{"compound": "the gas-phase dissociative electron attachment e⁻ + AlMe(NHtBu) → AlMe + NHtBu⁻", "method": "CCSD(T)//ωB97X-D3(BJ)", "remark": "not checked against measurements", "0 K thermochemical threshold energy [eV]": 1.89}
{"compound": "dissociative attachment process e + CrOBr2 → O⁻ + CrBr2 in the gas phase", "method": "ωB97M-V//ωB97X-D3(BJ)", "remark": "not checked against measurements; unsure, as CCSD(T) disagrees", "0 K thermochemical threshold energy [eV]": 2.86}
{"compound": "gas-phase ion-pair formation e⁻ + Zr(NMe2)(OH) → Zr(NMe2)⁺ (rearranged) + OH⁻ + e⁻", "method": "ωB97M-V//ωB97X-D3(BJ)", "remark": "not checked against measurements; a ground state's spin is unsure; spin-contaminated", "0 K thermochemical threshold energy [eV]": 9.47}
{"compound": "ion-pair production in the gas phase (e + SiOI → SiI⁺ + O⁻ + e)", "method": "r2SCAN-D4//ωB97X-D3(BJ)", "remark": "not checked against measurements", "0 K thermochemical threshold energy [eV]": 11.70}
{"compound": "gas-phase dissociative attachment (e + Ga(SiH3)3 → SiH3⁻ + Ga(SiH3)2)", "method": "PBE0-D3(BJ)//ωB97X-D3(BJ)", "remark": "not checked against measurements", "0 K thermochemical threshold energy [eV]": 1.44}
{"compound": "gas-phase dissociative electron attachment e⁻ + BH2(OSiMe3) → BH(OSiMe3) + H⁻", "method": "B2GP-PLYP-D3(BJ)//ωB97X-D3(BJ)", "remark": "not checked against measurements", "0 K thermochemical threshold energy [eV]": 3.76}
{"compound": "gas-phase ion-pair formation e⁻ + Ge(NMe2)3 → Ge(NMe2)2⁺ + NMe2⁻ + e⁻", "method": "ωB97M-V//ωB97X-D3(BJ)", "remark": "not checked against measurements", "0 K thermochemical threshold energy [eV]": 7.88}
{"compound": "ionizing electron–FeBr(CO) collision in the gas phase that yields the FeBr cation, a neutral CO fragment and 2 free electrons", "method": "B2GP-PLYP-D3(BJ)//ωB97X-D3(BJ)", "remark": "not checked against measurements", "0 K thermochemical threshold energy [eV]": 9.74}
{"compound": "gas-phase dissociative electron attachment e⁻ + Mo(SiMe3)F5 → Mo(SiMe3)F4⁻ + F", "method": "r2SCAN-D4//ωB97X-D3(BJ)", "remark": "not checked against measurements; the neutral has a lower form", "0 K thermochemical threshold energy [eV]": 1.29}
{"compound": "ion-pair production in the gas phase (e + HfCl3(NH2) → HfCl2(NH2)⁺ + Cl⁻ + e)", "method": "ωB97M-V//ωB97X-D3(BJ)", "remark": "not checked against measurements", "0 K thermochemical threshold energy [eV]": 8.79}
{"compound": "the gas-phase ion-pair formation e⁻ + NClBr → NBr⁺ + Cl⁻ + e⁻", "method": "PBE0-D3(BJ)//ωB97X-D3(BJ)", "remark": "not checked against measurements", "0 K thermochemical threshold energy [eV]": 9.22}
{"compound": "the gas-phase dissociative ionization e⁻ + SnCl2(NMe2)2 → SnCl(NMe2)2 + Cl⁺ + 2 e⁻", "method": "B2GP-PLYP-D3(BJ)//ωB97X-D3(BJ)", "remark": "not checked against measurements", "0 K thermochemical threshold energy [eV]": 16.49}
{"compound": "ion-pair production in the gas phase (e + LaCl2(NCO) → LaCl(NCO)⁺ + Cl⁻ + e)", "method": "ωB97M-V//ωB97X-D3(BJ)", "remark": "not checked against measurements", "0 K thermochemical threshold energy [eV]": 7.55}
{"compound": "gas-phase dissociative ionization e⁻ + InMe2(NH3) → InMe2 + NH3⁺ + 2 e⁻", "method": "B2GP-PLYP-D3(BJ)//ωB97X-D3(BJ)", "remark": "not checked against measurements", "0 K thermochemical threshold energy [eV]": 10.53}
{"compound": "the gas-phase dissociative ionization e⁻ + (CH2SiH3)2 → SiH3CH2CH2 + SiH3⁺ + 2 e⁻", "system": "parent molecule: 1,4-disilabutane", "method": "PBE0-D3(BJ)//ωB97X-D3(BJ)", "remark": "not checked against measurements", "0 K thermochemical threshold energy [eV]": 11.57}
{"compound": "the gas-phase dissociative electron attachment e⁻ + Ga(OEt) → Ga + OEt⁻", "method": "r2SCAN-D4//ωB97X-D3(BJ)", "remark": "not checked against measurements", "0 K thermochemical threshold energy [eV]": 2.42}
{"compound": "gas-phase dissociative electron attachment e⁻ + Ti(NMe2)(OH)2 → Ti(NMe2)(OH) + OH⁻", "method": "PBE0-D3(BJ)//ωB97X-D3(BJ)", "remark": "not checked against measurements", "0 K thermochemical threshold energy [eV]": 3.56}
{"compound": "the gas-phase dissociative ionization e⁻ + PbBr3 → PbBr2 + Br⁺ + 2 e⁻", "method": "CCSD(T)//ωB97X-D3(BJ)", "remark": "not checked against measurements", "0 K thermochemical threshold energy [eV]": 12.41}
{"compound": "gas-phase dissociative electron attachment e⁻ + ZrCl4(SMe2) → ZrCl3(SMe2)⁻ + Cl", "method": "B2GP-PLYP-D3(BJ)//ωB97X-D3(BJ)", "remark": "not checked against measurements; a ground state's spin is unsure", "0 K thermochemical threshold energy [eV]": 3.95}
{"compound": "the gas-phase dissociative electron attachment e⁻ + ICl2 → ICl⁻ + Cl", "method": "PBE0-D3(BJ)//ωB97X-D3(BJ)", "remark": "not checked against measurements", "0 K thermochemical threshold energy [eV]": -1.44}
{"compound": "dissociative electron attachment to gas-phase GeCl(OH) yielding Ge(OH)⁻ + Cl", "method": "B2GP-PLYP-D3(BJ)//ωB97X-D3(BJ)", "remark": "not checked against measurements", "0 K thermochemical threshold energy [eV]": 3.71}
{"compound": "ion-pair production in the gas phase (e + SbI3 → SbI2⁺ + I⁻ + e)", "method": "ωB97M-V//ωB97X-D3(BJ)", "remark": "not checked against measurements", "0 K thermochemical threshold energy [eV]": 6.89}
{"compound": "gas-phase ion-pair formation e⁻ + GaMeEt → GaEt⁺ + CH3⁻ + e⁻", "method": "CCSD(T)//ωB97X-D3(BJ)", "remark": "not checked against measurements", "0 K thermochemical threshold energy [eV]": 8.84}
{"compound": "gas-phase dissociative electron attachment e⁻ + Sn(allyl)Me3 → Sn(allyl)Me2 + CH3⁻", "method": "r2SCAN-D4//ωB97X-D3(BJ)", "remark": "not checked against measurements", "0 K thermochemical threshold energy [eV]": 2.75}